Calculated properties

Compound, Method, Remark, Reaction energy for separately adsorbed reactants and products [eV]
reaction Ir(CH2CHCHCH2)(Cp)* + O* → Ir(cyclo[CCHCHCHCH])(CH2CHCHCH2)* + OH* on Ir(100), rev-vdW-DF2, "this method puts whole depositions too far uphill; an adsorbate's ring lies on the surface, and has nearly left its metal", -4.28